Simulation summary

Formula & Space group & Case & Method & Defect formation enthalpy at mid-gap E$_{F}$ under the growth conditions most favourable to the defect [eV] & Energy to form the interstitial from its elemental reservoir at a mid-gap Fermi level [eV] \\
\hline
Ga$_{7}$Te$_{10}$ & R32 & $\mathrm{Cd_{i}}$ & the study of a defect (r2SCAN+rVV10, against HSE06's band edges) & 1.11 & 0.18 \\
Lu$_{2}$Mo$_{4}$O$_{15}$ & P2$_{1}$/c & $\mathrm{Cl_{i}}$ & the study of a defect (r2SCAN, against HSE06's band edges) & 2.01 & 0.81 \\